A C atom (in C8H10O2Ru; bonded to 2 H, C and Ru; one of 2 alike) of the adsorbed product of the step Ru(dmbd)(CO)3 → Ru(dmbd)(CO)2* + CO (dmbd = 2,3-dimethylbutadiene) on hydroxylated α-Al₂O₃(0001) surface with 15.3 bridging OH groups per nm² (coverage 0.73 per nm²) was studied in r2SCAN on r2SCAN+rVV10 geometries (remark: the product may have lower forms), where its ground-state partial charge on C from Bader analysis equals -0.17 e, its Bader charge on C in the core-hole state, including the charge of the hole equals -1.20 e and its increase in the adsorbate's Bader electron population with the core hole (an overestimate of the charge transfer) equals 0.12. Within r2SCAN on r2SCAN+rVV10 geometries, a C atom (in C9H21O3Ti; bonded to 3 H and C; one of 6 alike) of the adsorbed product of the step N-H* + Ti(OiPr)4 → N-Ti(OiPr)3* + iPrOH on β-Si3N4(0001) with 6.0 NH2 and 6.0 NH per nm² (coverage 0.67 per nm²) (remark: the product may have lower forms) is found to have a ground-state partial charge on C from Bader analysis of -0.01 e, a Bader charge on C in the core-hole state, including the charge of the hole of -1.11 e, an increase in the adsorbate's Bader electron population with the core hole (an overestimate of the charge transfer) of 0.11 and a CLS_max − CLS_min for C 1s over like atoms (initial state) of 0.07 eV. A C atom (in C5H10O2; bonded to 2 O and C, and to C of the surface) of reacted tBuCOOH (turned into C6H13O2 (with CH3 from the slab, on Si)) on (101) face of alpha-cristobalite SiO₂ with 2.4 O-bound trimethylsilyl groups and 2.4 OH groups per square nanometre (coverage 0.61 per nm²) was studied in r2SCAN on r2SCAN+rVV10 geometries (remark: one of several forms of this termination; other products may be lower), where its ground-state partial charge on C from Bader analysis equals 1.02 e, its Bader charge on C in the core-hole state, including the charge of the hole equals -0.02 e and its increase in the adsorbate's Bader electron population with the core hole (an overestimate of the charge transfer) equals 0.62. A C atom (bonded to 2 H, O and C) of intact adsorbed BuOH on hydroxylated monoclinic HfO2(-111), with 2.3 terminal OH and 2.3 bridging OH per nm² (coverage 0.76 per nm²) was studied in r2SCAN on r2SCAN+rVV10 geometries, where its ground-state partial charge on C from Bader analysis equals 0.45 e, its Bader charge on C in the core-hole state, including the charge of the hole equals -0.57 e and its increase in the adsorbate's Bader electron population with the core hole (an overestimate of the charge transfer) equals 0.13. Within r2SCAN on r2SCAN+rVV10 geometries, a C atom (bonded to 3 H and C; one of 2 alike) of intact adsorbed AlMe2(OiPr) on bare Si(100), with buckled dimers (p(2×2)) (coverage 0.85 per nm²) (remark: at best metastable, as a reacted form is lower) is found to have a ground-state partial charge on C from Bader analysis of 0.00 e, a Bader charge on C in the core-hole state, including the charge of the hole of -1.13 e and an increase in the adsorbate's Bader electron population with the core hole (an overestimate of the charge transfer) of 0.13. A C atom (in CH3; bonded to 3 H, and to 2 Ru of the surface) of reacted SiMe3(NHSiMe3) (split into C5H16NSi2 (on Ru) and CH3 (on Ru)) on pristine RuAl(110) (coverage 1.00 per nm²) was studied in r2SCAN on r2SCAN+rVV10 geometries (remark: other products may be lower), where its ground-state partial charge on C from Bader analysis equals -0.32 e, its Bader charge on C in the core-hole state, including the charge of the hole equals -1.11 e and its increase in the adsorbate's Bader electron population with the core hole (an overestimate of the charge transfer) equals 0.74. A C atom (bonded to H, N and C; one of 2 alike) of gaseous 1,4-di-tert-butyl-1,4-diazabutadiene (tBu-dad) (isolated molecule) was studied in r2SCAN on r2SCAN+rVV10 geometries, where its ground-state partial charge on C from Bader analysis equals 0.71 e and its Bader charge on C in the core-hole state, including the charge of the hole equals -0.57 e. A C atom (bonded to 3 H and C; C-C 1.53 Å) of intact adsorbed Ru(EtCp)2 on bare Ir(111) (coverage 0.98 per nm²) was studied in r2SCAN on r2SCAN+rVV10 geometries (remark: partly dissociated, with a bond stretched by over 18%; at best metastable, as a reacted form is lower), where its ground-state partial charge on C from Bader analysis equals 0.01 e. A C atom (bonded to 3 C) of intact adsorbed Pt(MeCp)Me3 on Ru(0001), with a quarter layer of O in hcp hollows (2×2) (coverage 0.99 per nm²) was studied in r2SCAN on r2SCAN+rVV10 geometries (remark: partly dissociated, with a bond stretched by over 18%), where its ground-state partial charge on C from Bader analysis equals -0.05 e, its Bader charge on C in the core-hole state, including the charge of the hole equals -1.21 e and its increase in the adsorbate's Bader electron population with the core hole (an overestimate of the charge transfer) equals 0.69. Within r2SCAN on r2SCAN+rVV10 geometries, a C atom (bonded to 3 H and Si; one of 3 alike) of gaseous aminotrimethylsilane (SiMe3(NH2)) (isolated molecule) is found to have a ground-state partial charge on C from Bader analysis of -0.74 e, a Bader charge on C in the core-hole state, including the charge of the hole of -1.41 e and a CLS_max − CLS_min for C 1s over like atoms (initial state) of 0.06 eV. Within r2SCAN on r2SCAN+rVV10 geometries, a C atom (bonded to 3 H and Al, and to Ti of the surface) of intact adsorbed AlMe2Cl on pristine TiN(100) (coverage 0.86 per nm²) is found to have a ground-state partial charge on C from Bader analysis of -0.79 e, a Bader charge on C in the core-hole state, including the charge of the hole of -1.42 e and an increase in the adsorbate's Bader electron population with the core hole (an overestimate of the charge transfer) of 0.34. A C atom (in C2H5; bonded to 3 H and C; one of 2 alike) of reacted GaEt3 (split into C2H5Ga (on Rh) and 2 × C2H5 (on Rh)) on clean Rh(111) (coverage 1.01 per nm²) was studied in r2SCAN on r2SCAN+rVV10 geometries (remark: other products may be lower), where its ground-state partial charge on C from Bader analysis equals 0.00 e, its Bader charge on C in the core-hole state, including the charge of the hole equals -1.11 e and its increase in the adsorbate's Bader electron population with the core hole (an overestimate of the charge transfer) equals 0.60. Within r2SCAN on r2SCAN+rVV10 geometries, a C atom (bonded to 2 C, and to 3 Mo of the surface; one of 2 alike) of intact adsorbed 3-hexyne on Mo(110) surface with a 1/2 ML (2×1) oxygen overlayer in threefold sites (coverage 0.89 per nm²) (remark: a bond of the surface opens) is found to have a ground-state partial charge on C from Bader analysis of -0.58 e, a Bader charge on C in the core-hole state, including the charge of the hole of -1.30 e, an increase in the adsorbate's Bader electron population with the core hole (an overestimate of the charge transfer) of 0.93 and a CLS_max − CLS_min for C 1s over like atoms (initial state) of 0.08 eV. Within r2SCAN (VASP), C on Sb's site at the antiphase boundary on (110) in GaSb [F-43m] (charge -1) is found to have a QTAIM charge of C in the site adjacent to the fault plane of -1.2 e, a d_min(C–Ga) at the site closest to the fault plane of 2.073 angstrom, an off-center displacement of C at the site closest to the fault plane of 0.08 angstrom, a Bader charge of C far from the fault of -1.2 e, a minimum C–Ga distance far from the fault plane of 2.070 angstrom and a distance of the C atom from its ideal site in the bulk-like region far from the fault of 0.03 angstrom. C on O's site next to Mg on Zr's site in monoclinic ZrO2 [P21/c] (charge +2, on the O site with 3 Zr at 2.05 to 2.16 Å, atom: C with 2 O at 1.31 to 1.34 Å, 1 Mg at 2.35 Å and 2 Zr at 2.43 to 2.65 Å, part of the defect) was studied in r2SCAN meta-GGA, where its ground-state q_Bader(C) equals 1.06 e. Within r2SCAN on r2SCAN+rVV10 geometries, a C atom (bonded to H and 2 C, and to Ga of the surface) of intact adsorbed MgCp2 on bare amorphous InGaZnO₄ substrate (coverage 0.86 per nm²) (remark: one small patch, and a learned potential made the glass; partly dissociated, with a bond stretched by over 18%; at best metastable, as a reacted form is lower) is found to have a ground-state partial charge on C from Bader analysis of -0.15 e, a Bader charge on C in the core-hole state, including the charge of the hole of -1.28 e and an increase in the adsorbate's Bader electron population with the core hole (an overestimate of the charge transfer) of 0.24. A C atom (in C2H5O; bonded to 3 H and C) of reacted EtOH (split into C2H5O (on Zn) and H (on O)) on hydroxyl-terminated wurtzite ZnO(0001) with bridging OH at a surface density of 5.6 nm⁻² (coverage 0.92 per nm²) was studied in r2SCAN on r2SCAN+rVV10 geometries (remark: the slab has an unscreened polarization field; other products may be lower), where its ground-state partial charge on C from Bader analysis equals -0.01 e, its Bader charge on C in the core-hole state, including the charge of the hole equals -1.11 e and its increase in the adsorbate's Bader electron population with the core hole (an overestimate of the charge transfer) equals 0.13. A C atom (in C9H24HfN3; bonded to 3 H and C; C-C 1.51 Å; one of 2 alike) of the adsorbed product of the step Hf(NEtMe)4 → Hf(NEtMe)3* + NEtMe* on p(2×2) asymmetric-dimer reconstruction of clean Ge(100) (coverage 0.78 per nm²) was studied in r2SCAN on r2SCAN+rVV10 geometries (remark: the product may have lower forms), where its ground-state partial charge on C from Bader analysis equals 0.03 e, its Bader charge on C in the core-hole state, including the charge of the hole equals -1.15 e, its increase in the adsorbate's Bader electron population with the core hole (an overestimate of the charge transfer) equals 0.15 and its CLS_max − CLS_min for C 1s over like atoms (initial state) equals 0.10 eV. Within r2SCAN meta-GGA, an added carbon atom in amorphous WSi₂ (in one cell, at the most stable site, with nearby atoms Si 1.96, W 2.07, W 2.09, W 2.11, W 2.11 Å away) (remark: a learned potential made the glass) is found to have a Bader charge on C of -1.69 e, an approx. partial volume V_C of 5.4 Å^3 and a greatest distance moved by a host atom (one of the silicon atoms) of 0.33 angstrom. Within r2SCAN on r2SCAN+rVV10 geometries, a C atom (in C6H6N; bonded to N and 2 C) of the adsorbed product of the step aniline → NHPh* + H* (aniline dissociates at a bond to H) on clean Cu(111) (coverage 1.14 per nm²) (remark: the product may have lower forms) is found to have a ground-state partial charge on C from Bader analysis of 0.34 e, a Bader charge on C in the core-hole state, including the charge of the hole of -0.86 e and an increase in the adsorbate's Bader electron population with the core hole (an overestimate of the charge transfer) of 0.67.